{"compound": "α-quartz SiO2", "system": "complex of sodium in an interstitial position and boron incorporated on the silicon sublattice, charge -1, spin 1/2, about C1 symmetry, nucleus: O with 2 Si at 1.61 to 1.71 Å, 1.71 Å from the atom with the most spin", "method": "r2SCAN on HSE06 geometries", "remark": "this charge is never the stable one", "¹⁷O quadrupolar coupling constant CQ [MHz]": -3.50, "Voronoi spin population of the atom [electrons]": 0.146}